Computed values

## ScAlN$_{2}$ (P4/mmm), (001)-plane biaxial strain: +2.4%
DFT (PBEsol) results
lowest optical phonon at the zone centre (negative if imaginary): -53.07 cm⁻¹